Formula, Symmetry, Method, Remark, Formation enthalpy [eV/atom]
Sr3Ni3SbAs2, "I41md, #109", DFT-PBE, -, -0.71
AuIn3, P63/mmc, DFT (LDA), doubtful: it includes the strain energy of another functional's geometry, 0.04